Calculated properties

formula  symmetry  case  method  lowest optical phonon frequency at Γ (imaginary shown as negative) [cm^-1]
As1 S3 Tl3  R3m, no. 160  +2.25% shear strain between [0001] and [11-20]  DFT (PBEsol)  23.81
Ge1 Si5  P2/m, no. 10  at 2 GPa  SevenNet-0 (machine-learned potential)  90.53